{"formula": "cubic elpasolite InKCs2Cl6(110) slab", "case": "slab thickness = 7.7 Å", "xc": "HSE", "valence band maximum below the vacuum level [eV]": 7.43}
{"formula": "Pt2ZrSe5Te", "sg": "Cm", "case": "2D form, 1 monolayer", "xc": "TASK", "remark": "doubtful", "valence band maximum below the vacuum level [eV]": 5.28}
{"formula": "SnPdSe4", "sg": "C2/m", "case": "2D form, 4 layers thick", "xc": "r²SCAN", "valence band maximum below the vacuum level [eV]": 5.59}
{"formula": "brannerite Ti2UO6(110) slab", "case": "slab thickness = 6.8 Å", "xc": "r²SCAN", "valence band maximum below the vacuum level [eV]": 4.77}
{"formula": "Cd2STe(100) slab", "sg": "Pmn21", "case": "slab thickness = 8.7 Å", "xc": "HSE", "valence band maximum below the vacuum level [eV]": 6.16}
{"formula": "In2MnNiO6", "sg": "P21/c", "case": "(010) surface, 5.3 Å film", "xc": "PBEsol+U", "valence band maximum below the vacuum level [eV]": 6.10}
{"formula": "MgCaSi2P4(100) slab", "sg": "I-4", "case": "slab thickness = 15.8 Å", "xc": "optB88-vdW", "valence band maximum below the vacuum level [eV]": 5.60}
{"formula": "SnSrRb2Te4(001) slab", "sg": "I-42m", "case": "slab thickness = 11.9 Å", "xc": "PBEsol+D3(BJ)", "valence band maximum below the vacuum level [eV]": 4.85}
{"formula": "alpha-UO3(10-10) slab", "sg": "P-3m1", "case": "slab thickness = 16.3 Å", "xc": "r²SCAN", "valence band maximum below the vacuum level [eV]": 7.65}
{"formula": "LiSnBr3", "case": "neutral Sn vacancy in a sheet, 20-atom cell", "xc": "HSE", "remark": "doubtful", "valence band maximum below the vacuum level [eV]": 6.87}
{"formula": "Bi2FeF8(001) slab", "sg": "C2/m", "case": "slab thickness = 8.8 Å", "xc": "r²SCAN", "valence band maximum below the vacuum level [eV]": 2.94}
{"formula": "BiLi2CsBr6(11-20) slab", "sg": "R-3", "case": "slab thickness = 10.4 Å", "xc": "r²SCAN+rVV10", "valence band maximum below the vacuum level [eV]": 6.90}